Q: What does r²SCAN give for Ta8Fe [I4/mmm]?
A: The Bader volume averaged over Ta sites is 17.5 Å³ and the Bader volume averaged over Fe sites is 15.4 Å³.

Task: estimate the r2SCAN+rVV10 result for Ba6As2PN [P21/c].
Answer: Bader volume averaged over Ba sites 31.3 Å³, Bader volume averaged over As sites 49.7 Å³, Bader volume averaged over P sites 40.6 Å³ and Bader volume averaged over N sites 21.5 Å³

Q: What does r²SCAN give for tetragonal SnRh₂BaGe [I4mm]?
A: The Bader volume averaged over Ba sites is 26.6 Å³, the Bader volume averaged over Rh sites is 21.0 Å³, the Bader volume averaged over Sn sites is 25.8 Å³ and the Bader volume averaged over Ge sites is 20.1 Å³.

Q: What does r²SCAN give for orthorhombic Ag₂La₅Si₂ [Cmce]?
A: The Bader volume averaged over La sites is 25.9 Å³, the Bader volume averaged over Ag sites is 35.3 Å³ and the Bader volume averaged over Si sites is 29.6 Å³.

Task: estimate the r²SCAN result for orthorhombic PdRuV [Cmc2₁].
Answer: Bader volume averaged over V sites 9.4 Å³, Bader volume averaged over Ru sites 16.8 Å³ and Bader volume averaged over Pd sites 15.5 Å³

Task: estimate the r²SCAN result for Sc5Sn2Ge2 [Cmce].
Answer: Bader volume averaged over Sc sites 12.4 Å³, Bader volume averaged over Sn sites 38.4 Å³ and Bader volume averaged over Ge sites 29.6 Å³

Task: estimate the r2SCAN+rVV10 result for orthorhombic Cd₂(C₄O₄)(OH)₂ [Pbca].
Answer: Bader volume averaged over Cd sites 14.7 Å³, Bader volume averaged over H sites 2.1 Å³, Bader volume averaged over C sites 7.7 Å³ and Bader volume averaged over O sites 15.4 Å³

Task: estimate the r²SCAN result for hexagonal AlIn₃La₃Ge₂ [P6̄2m].
Answer: Bader volume averaged over La sites 24.4 Å³, Bader volume averaged over In sites 26.8 Å³, Bader volume averaged over Al sites 18.7 Å³ and Bader volume averaged over Ge sites 28.6 Å³

Q: What does r²SCAN give for cubic CuRuLa₂ [Fm3̄m]?
A: The Bader volume averaged over La sites is 22.0 Å³, the Bader volume averaged over Ru sites is 27.5 Å³ and the Bader volume averaged over Cu sites is 20.6 Å³.

Task: estimate the r²SCAN result for Y2RhCu2 [C2/m].
Answer: Bader volume averaged over Y sites 16.4 Å³, Bader volume averaged over Rh sites 24.1 Å³ and Bader volume averaged over Cu sites 20.6 Å³

Task: estimate the r2SCAN+rVV10 result for trigonal TaSeS [P3m1].
Answer: Bader volume averaged over Ta sites 12.8 Å³, Bader volume averaged over Se sites 25.7 Å³ and Bader volume averaged over S sites 23.7 Å³

Q: What does r²SCAN give for tetragonal Mg₈Ca [I4/mmm]?
A: The Bader volume averaged over Ca sites is 16.6 Å³ and the Bader volume averaged over Mg sites is 25.4 Å³.